MgTiNi4 (F-43m) by EAM (force field) → lowest q = 0 optical phonon frequency ν_opt (minus sign if imaginary) 103.6 cm^-1
La2Sc3GaN6 (Pm) by r2SCAN → V/N 13.4 A^3/atom
PtV2Ge4 (R-3m) by MACE-MPA-0 (machine-learned potential) (remark: without LO-TO splitting) → highest Γ-point phonon frequency 239 cm^-1
Ti2NiAl2 (R3m) by PBEsol → D(E) averaged from about 0.2 eV below to about 0.2 eV above E_F 0.834 states/eV per atom
Ca3SrNb2O9 (P-3m1) by PBEsol (remark: doubtful) → directionally averaged hole effective mass (harmonic mean) 1.844 m₀
TiZrSnS6 (R-3), 0% unlike-species pairs, R-3 ordering by HSE06 (remark: doubtful: it includes the strain energy of another functional's geometry) → energy relative to the ordered R3 structure -16.70 meV atom⁻¹
Pb2AlBiO6 (I4/m) by B3PW91 → computed bandgap 1.97 eV
FeIr4 (C2/m), -3% biaxial strain in the (001) plane, other dimensions held by PBEsol → D(E) averaged from about 0.4 eV below to about 0.4 eV above E_F 0.948 states/eV per atom, maximum spin magnetic moment on a single atom 1.856 Bohr magnetons, strain energy 65.47 meV atom⁻¹, mean biaxial stress (tension positive) -27.88 GPa
MgY2SiO6 (R-3) by MACE-MPA-0 (machine-learned potential) → lowest q = 0 optical phonon frequency ν_opt (minus sign if imaginary) 99.80 cm^-1
Nb3CrAl2C2 (P3m1) by PET-OMat-S (machine-learned potential) → elastic tensor component C44 126.0 GPa, polycrystalline Poisson's ratio ν (Hill average) 0.232, longitudinal sound speed in the polycrystalline material 7.013 km s⁻¹, speed of sound (shear waves, polycrystal) 4.145 km s⁻¹, Debye temperature derived from elastic moduli 567.6 K
InGaAl2BP5 (Cm) by B1WC → computed E_g (direct) 1.466 eV
Ca3Ag2In (P4/mmm) by PET-OMat-S (machine-learned potential) → formation energy per atom -0.38 eV/atom